DFT results

## alpha-Al₂O₃ (#167), Ag at the Al position, charge 0, spin 1, about C3 symmetry, nucleus: Ag with 6 O at 2.04 to 2.13 Å, part of the defect and with the most spin
hybrid DFT (HSE06) results
remark: transition-metal guests' couplings missed their lab check; the orbital term is left out, and may be large
silver-107 anisotropic hyperfine interaction parameter b (with A∥ = a + 2b): 1.61 MHz

## quartz (SiO₂) (#154), Ag at the Si position, charge +1, spin 1, about C1 symmetry, nucleus: Ag with 4 O at 1.89 to 2.23 Å, part of the defect, 2.23 Å from the atom with the most spin
PBEsol on HSE06 geometries results
remark: transition-metal guests' couplings missed their lab check; a lower, rearranged state exists; may be spin-contaminated; the orbital term is left out, and may be large
silver-107 anisotropic hyperfine interaction parameter b (with A∥ = a + 2b): 5.68 MHz

## rutile TiO2 (P42/mnm), Ag on Ti's site, charge 0, spin 1/2, about D2h symmetry, nucleus: Ag with 6 O at 2.00 to 2.09 Å, part of the defect and with the most spin
r²SCAN on HSE06 geometries results
remark: transition-metal guests' couplings missed their lab check; this charge is never the stable one; the orbital term is left out, and may be large
silver-107 anisotropic hyperfine interaction parameter b (with A∥ = a + 2b): -24.0 MHz

## zinc-blende SiGe (#216), Ag at the Si position, an ordered alloy, charge +1, spin 1, about Cs symmetry, nucleus: Ag with 4 Ge at 2.52 to 2.58 Å, part of the defect, 2.52 Å from the atom with the most spin
DD-PBE0 on HSE06 geometries results
remark: transition-metal guests' couplings missed their lab check; the orbital term is left out, and may be large
silver-107 anisotropic hyperfine interaction parameter b (with A∥ = a + 2b): 6.34 MHz